Simulation summary

Task: estimate the r²SCAN on HSE06 geometries result for the Li-F pair (Li_{Zn}–F_{O}) in monoclinic InGaZnO4 (IGZO) [P2/m] (Ga and Zn ordered in rows, charge +2, spin 1, on the O site with 3 In and 1 Zn at a mean 2.12 Å, about C1 symmetry, nucleus: O with 1 Ga at 1.91 Å, 1 Li at 1.96 Å and 1 Zn at 2.03 Å, with the most spin, mean of 2 alike).
Answer: CQ(¹⁷O) -9.97 MHz and ∫(ρ↑ − ρ↓) dV over the atom's Voronoi cell 0.681 electrons